r2SCAN+rVV10 run on Ba₂TiO₄(101̄) on a ZrSe₃(001) substrate finished: work of separation = 0.34 J/m², shortest distance across = 3.16 Å, interface dipole = -0.27 eV
r2SCAN+rVV10 run on TaN(101̄1) [P6̄2m] on a KO(111) substrate (remark: this method failed a lab check: work of separation) finished: work of separation = 0.65 J/m²
r2SCAN with hybrid band edges run on a-TiO₂/GaSb insulator-semiconductor interface (remark: a learned potential made the glass; this method failed its lab check) finished: electron barrier = 0.767 eV, hole barrier = 3.377 eV
dielectric-dependent PBE0 run on a-Al₀.₇Ga₀.₃O₁.₅/GaN insulator-semiconductor interface (remark: a learned potential made the glass) finished: calculated insulator gap = 6.209 eV
r2SCAN+rVV10 run on monolayer PdSe2 on As(01-12) finished: unrelaxed work of separation = 0.330 J/m², spacing = 3.114 Å, work function of the contact = 4.479 eV, change of vacuum level on adding the sheet = 0.156 eV
r2SCAN run on Ag host with Mg solute finished: slope of the stacking-fault energy = -0.593 mJ/m² per at.%, stacking-fault energy of the pure metal = 18.212 mJ/m², volume added per dissolved atom = 0.629 Å³
HSE06 run on Si(110)/Ge(110), fit 3 finished: valence offset (film less substrate) = -0.90 eV; vs observed: the interface of Si with Ge: valence band offset = 0.228 eV (in size, 298 K, n-Ge on p-Si heterojunction, capacitance-voltage)
r2SCAN+rVV10 run on HfMo₂(111) on a Mg₂Ge(111) substrate finished: shortest distance across = 2.64 Å, interface dipole = 2.08 eV
dielectric-dependent PBE0 run on amorphous Lu0.8Hf0.2O1.6 on GaN (remark: a learned potential made the glass) finished: calculated insulator gap = 5.814 eV
r2SCAN+rVV10 run on Ag(111) on a NiTiO₃(0001) substrate finished: shortest distance across = 2.67 Å, interface dipole = 0.40 eV
r2SCAN run on interstitial hydrogen at the interface between C49-TiSi₂(021) and Si(110), 1.19×10¹⁴ per cm² (remark: the contact is strongly strained; an idealized interface; this method failed its lab check) finished: segregation energy (from the interior of Si) = -1.72 eV, segregation energy (from the interior of C49-TiSi2) = -1.04 eV, partition energy (inside C49-TiSi2 less inside Si) = -0.68 eV
HSE06 run on B substituting for Ge at the interface between GaAs and the Ge(110) substrate, 1.46×10¹⁴ per cm² finished: segregation energy (from the interior of Ge) = 0.04 eV
r2SCAN+rVV10 with HSE06 band edges run on I4/mmm Y2BiO2(001) on R-3m MgB9N(0001) (remark: this method failed a lab check: a barrier's change between two metals on one substrate) finished: electron barrier = 1.04 eV, hole barrier = 1.32 eV
r2SCAN run on crystalline AlMo electrode on a-HfSiO₄, with 7 O/nm² at the interface (remark: a learned potential made the glass; this method failed its lab check) finished: effective work function = 4.138 eV
r2SCAN+rVV10 with dielectric-dependent hybrid r2SCAN band edges run on GaP(110)/GaAs(110) finished: valence offset (film less substrate) = -0.57 eV
r2SCAN+rVV10 run on TiC(100) on a hexagonal CdS(101̄0) substrate (remark: this method failed a lab check: work of separation) finished: work of separation = 0.72 J/m²
r2SCAN with HSE06 band edges run on Rh/CdS(101̄0) metal-semiconductor junction (remark: this method failed a lab check: a barrier's change between two contacts on one III–V crystal; this method failed a lab check: a barrier's change between two nitrides or other such compounds on Si or Ge) finished: electron barrier = -0.04 eV, hole barrier = 2.21 eV; vs observed: Rh on CdS: Schottky barrier for electrons = 1 eV (in air)
r2SCAN with HSE06 band edges run on crystalline TiZrC₂ electrode on a-HfO₂ (remark: a learned potential made the glass; doubtful) finished: hole barrier = 3.236 eV
r2SCAN+rVV10 with HSE06 band edges run on HfSiO₄(100)/PbSe(110) finished: valence offset (film less substrate) = -3.79 eV
HSE06 with spin–orbit coupling run on junction between InAs and Hg₀.₃₁₂₅Zn₀.₆₈₇₅Se₀.₇₅Te₀.₂₅ grown on Cd₀.₀₆₂₅Mg₀.₉₃₇₅Se(110) finished: hole barrier from the first layer into the second = 0.428 eV, calculated first layer's gap = 0.372 eV, calculated second layer's gap = 0.986 eV
r2SCAN+rVV10 run on P21/c As2Se3(010) on Pmc21 ScAlN2(110) [wurtzite (10-10)] finished: work of separation = 0.79 J/m², shortest distance across = 1.83 Å, interface dipole = 0.80 eV
HSE06 with spin–orbit coupling run on AlSb/In0.3125Al0.6875Sb on AlSb(001) finished: electron barrier from the first layer into the second = -0.002 eV, hole barrier from the first layer into the second = -0.234 eV, calculated first layer's gap = 1.543 eV, calculated second layer's gap = 1.307 eV
r2SCAN+rVV10 with HSE06 band edges run on CaMg₂Bi₂(101̄1)/ScAlN₂(100) [wurtzite (11-20)] finished: valence offset (film less substrate) = 1.62 eV, conduction offset (film less substrate) = -2.02 eV
r2SCAN+rVV10 run on PtS₂(0001) on a Ge(111) substrate finished: work of separation = 0.67 J/m², shortest distance across = 2.51 Å, interface dipole = 0.31 eV